Simulation summary

diffusion of the pair of substitutional P and a vacancy on Al sites along the Σ5 (310)[001] symmetric tilt grain boundary in θ-CuAl2 by r²SCAN (remark: not checked against measurements) → segregation energy from the same defect in bulk CuAl2 (negative if bound) -1.39 eV
diffusion of the interstitial N along the coincidence interface of Al-terminated θ-CuAl2(001) with two sheets of graphene, matched at 3:20 surface cells, rotated by 15°, graphene strained by 3.5% and -0.4% by rev-vdW-DF2 (remark: the same calculation in r2SCAN missed its lab check; an idealized interface) → segregation energy from the same defect in bulk CuAl2 (negative if bound) 0.20 eV
diffusion of the pair of substitutional Cl and a vacancy on Al sites along the coincidence interface of Al-terminated θ-CuAl2(001) with O-terminated α-quartz SiO2(0001), matched at 3:5 surface cells, rotated by 15°, SiO2 strained by 3.5% and -0.4% by RPBE (remark: the same calculation in r2SCAN missed its lab check; an idealized interface) → segregation energy from the same defect in bulk CuAl2 (negative if bound) -3.42 eV